First-principles data

formula  space group  case  functional  remark  volume [Å³ per atom]
InSc2AlN4  No. 115  -0.75% (001) biaxial strain  PET-MAD-S 1.6+D3(BJ) (machine-learned potential)  -  13.5
Sc2Se2Te  R3m  -  LDA  -  24.1
MoSiC2  P-4m2  -  r2SCAN  -  11.8
NbOsO4  No. 65  +1% axial strain in the [100] direction  MACE-MPA-0 (machine-learned potential)  doubtful: it relaxed to a cell whose proportions differ from the given one's by over 8%  11.7
pyrochlore Bi2Rh2O7  -  -  r2SCAN  -  12.4
ZnCdTe2  No. 115  under 3 GPa pressure  r2SCAN  -  30.0
NiCu  No. 51  -  RPBE  -  11.8
Sn2Si4C5Ge  No. 156  -  PET-OMat-S (machine-learned potential)  -  14.0
Ni4SiGe3  No. 6  -  PBE  -  13.3
InCuO  No. 67  under 1.5 GPa pressure  PBEsol  doubtful  15.9
CdCoAl4  No. 51  -  MACE-MPA-0 (machine-learned potential)  -  16.5
TaNb2CN2  No. 44  -2% (010) biaxial strain  PBE  -  10.7
CsCl-type RuSi  No. 221  +3% (110) biaxial strain  PBEsol  -  12.7
Sc2In3GaN6  P4mm  -  PBE  -  12.1
LaPb2NbO6  Amm2  -  PBEsol  -  17.6
Cu2SbBr  P3m1  at 1 GPa  PBE+D3(BJ)  -  22.7